Simulation summary

| formula | symmetry | system | theory | result |
|---|---|---|---|---|
| ordered FeAl₁.₅Ga₀.₅ | C2, monoclinic | +1% biaxial strain in the (001) plane, other dimensions held | GGA-PBEsol | energy difference ΔE with respect to the unstrained lattice 2.767 meV/atom; mean in-plane normal stress in the tension-positive convention 3.438 GPa |
| ceria (CeO₂) | - | +1.5% uniaxial strain along [001], other dimensions held | PET-OMat-S+D3(BJ) (machine-learned potential) | energy difference ΔE with respect to the unstrained lattice 3.176 meV/atom; uniaxial stress (+ tensile, − compressive) 5.032 GPa |
| ordered InAs₀.₈Sb₀.₂ | R3m, rhombohedral | +1.5% uniaxial strain along [11-20] | PET-MAD-S 1.6 (machine-learned potential) | energy difference ΔE with respect to the unstrained lattice 1.262 meV/atom; uniaxial stress (+ tensile, − compressive) 0.943 GPa |
| alpha-PbO₂ | - | -0.5% uniaxial strain along [100] | GGA-PBEsol | energy difference ΔE with respect to the unstrained lattice 0.090 meV/atom; uniaxial stress (+ tensile, − compressive) -0.415 GPa |
| InAlSb2 | P3m1 | -1.5% biaxial strain in the (0001) plane | N12 | energy difference ΔE with respect to the unstrained lattice 4.895 meV/atom; mean in-plane normal stress in the tension-positive convention -1.671 GPa |
| LiNbO2 | P63/mmc | -1% uniaxial strain along [11-20] | r2SCAN+D3(BJ)-ATM | energy difference ΔE with respect to the unstrained lattice 1.273 meV/atom; uniaxial stress (+ tensile, − compressive) -4.348 GPa |
| MgC₂ | P4₂/mnm, tetragonal | +1% biaxial strain in the (001) plane | GGA-PBEsol | energy difference ΔE with respect to the unstrained lattice 1.724 meV/atom; mean in-plane normal stress in the tension-positive convention 2.201 GPa |
| AgCs₃Te | P6₃/m, hexagonal | -1.5% uniaxial strain along [0001] | DFT-LDA | energy difference ΔE with respect to the unstrained lattice 1.052 meV/atom; uniaxial stress (+ tensile, − compressive) -0.534 GPa |